With WC, we obtain for a (010) film of Ga₂HgSe₂ (t_film ≈ 9 Å, surface ∥ parent {11-20}_hex) an ionization energy of 4.98 eV.
With LDA, we obtain for a (112̄0) slab of ZnCd₂S₂Te [P3m1] (film thickness 8.3 Å) an ionization energy of 5.54 eV.
Calculations on a (001) slab of InAgBaP₂ [C2/m] (film thickness 9.1 Å) with PBEsol yield an ionization energy of 3.07 eV.
With rev-vdW-DF2, we obtain for a (112̄0) slab of SrHSBr [P6₃mc] (film thickness 7.0 Å) an ionization energy of 5.43 eV.
With TM, we obtain for a (112̄0) slab of TiKS₂ [R3m] (film thickness 7.1 Å) an ionization energy of 2.09 eV.
With r2SCAN, we obtain for the (110) surface of Ni2P2O7 [C2/m] (9.9 Å film) (remark: not the ground state) an ionization energy of 7.00 eV.
Calculations on a (112̄0) slab of Sn₂CaTe₃ [P3̄m1] (film thickness 6.7 Å) with LDA yield an ionization energy of 4.52 eV.
With PBEsol, we obtain for a (001) slab of InSeO₃F [P1̄] (film thickness 13.1 Å) an ionization energy of 7.03 eV.